Calculated properties

At the PET-OMAD-S (machine-learned potential) level, GeSi₇ (Cm) (-1.6% biaxial strain in the (001) plane) shows a frequency of the lowest Γ-point optical mode (negative values denote imaginary frequencies) of 79.96 cm-1.
According to HSE06, ilmenite nickel titanate (+3% uniaxial strain along [1-100]) (remark: not the ground state) has a frequency of the lowest Γ-point optical mode (negative values denote imaginary frequencies) of 185.1 cm-1.
At the r²SCAN level, Cs₂AgIrCl₆ (cesium silver iridium chloride) (Fm3̄m) shows a frequency of the lowest Γ-point optical mode (negative values denote imaginary frequencies) of 54.55 cm-1, a Tr(κL)/3 at 300 K of 0.751 W/(m·K) and an average lattice thermal conductivity of the isotopically pure crystal at 300 K of 0.768 W/(m·K).
According to r²SCAN, the Ti-Rh-Cu-Pb compound TiRhCuPb (F4̄3m) has a frequency of the lowest Γ-point optical mode (negative values denote imaginary frequencies) of 98.44 cm-1.
According to GAM, In2AlGaAs2Sb2 (Pm) has a frequency of the lowest Γ-point optical mode (negative values denote imaginary frequencies) of 45.01 cm-1.
At the PBEsol level, KBa₂SbO (P4/mmm) shows a frequency of the lowest Γ-point optical mode (negative values denote imaginary frequencies) of 34.43 cm-1.
According to rVV10, I₈BrCl₃ (P1) (-1.5% biaxial strain in the (100) plane) has a frequency of the lowest Γ-point optical mode (negative values denote imaginary frequencies) of 17.50 cm-1.
At the PET-OMAD-S (machine-learned potential) level, Cu₂CdGeTe₂Se₂ (C2) shows a frequency of the lowest Γ-point optical mode (negative values denote imaginary frequencies) of 41.03 cm-1.
According to r²SCAN, RbCo2P2 (I4/mmm) (on the lattice of CsCo2P2) has a frequency of the lowest Γ-point optical mode (negative values denote imaginary frequencies) of 69.42 cm-1.
According to r²SCAN, orthorhombic cadmium diphosphide (+1.2% biaxial strain in the (001) plane) has a frequency of the lowest Γ-point optical mode (negative values denote imaginary frequencies) of 57.14 cm-1.
According to PET-OMat-S (machine-learned potential), BeHg₄STe₄ (Imm2) has a frequency of the lowest Γ-point optical mode (negative values denote imaginary frequencies) of -211.1 cm-1.
According to MACE-MPA-0 (machine-learned potential), CaB₂GeO₆ (R3̄) has a frequency of the lowest Γ-point optical mode (negative values denote imaginary frequencies) of 171.0 cm-1.
According to r²SCAN, InGa₄AlP₆ (indium gallium aluminum phosphide) (P3m1) has a frequency of the lowest Γ-point optical mode (negative values denote imaginary frequencies) of 46.03 cm-1, a mean electronic dielectric constant ε∞ of 9.069 and a direction-averaged n(0) of 3.011.
According to r²SCAN, BeHg₂Zn₂Se₅ (beryllium mercury zinc selenide) (I4̄m2) has a frequency of the lowest Γ-point optical mode (negative values denote imaginary frequencies) of 22.00 cm-1, a Tr(κL)/3 at 300 K of 1.675 W/(m·K), a lattice contribution to the thermal conductivity normal to the c axis at 300 K of 2.070 W/(m·K) and an average lattice thermal conductivity of the isotopically pure crystal at 300 K of 1.697 W/(m·K).
According to HSE06, the Zr-Fe-In compound Zr₂FeIn (P4/mmm) (remark: doubtful: it relaxed to a cell whose proportions differ from the given one's by over 8%) has a frequency of the lowest Γ-point optical mode (negative values denote imaginary frequencies) of -258.6 cm-1.
At the SevenNet-0 (machine-learned potential) level, BaSr3Zn2 (P4mm) (+2% uniaxial strain along [001], other dimensions held) shows a frequency of the lowest Γ-point optical mode (negative values denote imaginary frequencies) of 29.69 cm-1.